PET-OMat-S (machine-learned potential) gives Sn4CGe3 (space group Amm2) a formation energy of 0.36 eV per atom. MACE-MPA-0+D3(BJ) (machine-learned potential) predicts that ZnPbSn2O6 (space group Cm, no. 8) has a formation energy of -1.63 eV per atom. PBE predicts that W3PtSi5 (space group Imm2, no. 44) has a formation energy of -0.15 eV per atom. LDA gives Ge7C (space group R3, no. 146) a formation energy of 0.36 eV per atom. PBEsol predicts that Y2GeMoS8 (space group I-4m2, no. 119) has a formation energy of -1.03 eV per atom. r²SCAN+D4 predicts that ordered Sb2S1.5Te1.5 (space group C2/m, no. 12) (remark: doubtful: it includes the strain energy of another functional's geometry) has a formation energy of -0.17 eV per atom. MACE-MPA-0 (machine-learned potential) predicts that InGaSeTe (space group P4mm) has a formation energy of -0.08 eV per atom. PBE predicts that FeSi (space group Pm-3m) (remark: doubtful: it includes the strain energy of another functional's geometry) has a formation energy of -0.42 eV per atom. Experiment gives FeSi (P213) a formation enthalpy of -78.9 kJ/mol, or -0.409 eV/atom (298 K).